Simulation summary

| crystal | symmetry | case | theory | result |
|---|---|---|---|---|
| HfZrGeSiSe8 | I-4 | - | MACE-MPA-0 (machine-learned potential) | mean atomic volume 23 Å³ per atom |
| Sn2Ge2Se3Te | P4/mmm | - | PBEsol | mean atomic volume 25 Å³ per atom |
| InGaAl2N4 | P-42m | - | PET-OMat-S (machine-learned potential) | mean atomic volume 12 Å³ per atom |
| NaHS | P2_1/m | strained +3.6% in shear between [001] and [010] | PET-MAD-S 1.6+D3(BJ) (machine-learned potential) | lowest zone-center optical phonon frequency (negative if imaginary) 83.07 cm⁻¹ |
| Bi2Se | P-3m1 | +1% isotropic strain within the (0001) plane | r²SCAN+D3(BJ) | unit-cell parameter a 4.242 Å; lattice constant c 24.00 Å; ρ_calc 8.826 g/cm3; nearest-neighbor distance averaged over all atoms 3.006 Å; minimum first-shell coordination distance d_min of Bi 2.943 Å; distance from Bi to its farthest first-shell neighbor 3.432 Å |
| MgHg2Se3 | Immm | - | PBEsol | near-Fermi-level density of states (DOS, window half-width ≈ 0.2 eV) 0.344 states/eV per atom |
| SnCd2Zn3O6 | P3m1 | - | PBE | formation energy -1.1 eV/atom |
| YReIr2Si2 | Cmmm | - | PET-OMat-S (machine-learned potential) | Voigt–Reuss–Hill shear modulus 94.15 GPa; modulus of elasticity (Hill average) 244.5 GPa; Voigt-Reuss-Hill Poisson ratio ν_VRH 0.298; longitudinal acoustic velocity (polycrystalline average) 5.242 km/s; transverse elastic wave velocity in the polycrystal 2.809 km/s; θ_D^el 366.1 K |
| BeBrCl | Ima2 | +2% uniaxial strain along [001], other dimensions held | r²SCAN+D3(BJ) | E_strain 0.173 meV per atom; uniaxial tensile stress (negative in compression) 0.263 GPa |
| VCoSi | F-43m | - | PBE | lowest zone-center optical phonon frequency (negative if imaginary) 296.7 cm⁻¹ |
| CdSnSi2O7 | C2 | +1.5% isotropic strain within the (001) plane | PBE0@PBE | calculated direct band gap 5.157 eV |
| WCrCN | I-4m2 | - | AM05 | near-Fermi-level density of states (DOS, window half-width ≈ 0.2 eV) 0.660 states/eV per atom; spin polarisation near the Fermi level 20.99 %; largest local spin magnetic moment μ_spin 1.915 Bohr magnetons |